DFT results

| Compound | Space group | Theory | n | Linear birefringence |
|---|---|---|---|---|
| Ba$_3$Ir$_2$O$_9$ | #164 | HSE06, on the structure from r²SCAN, of the electrons alone, at long wavelengths | 2.325 | 0.113 |
| orthorhombic Gd$_2$TiO$_5$ | - | HSE06, of the electrons alone, at long wavelengths | 1.993 | 0.021 |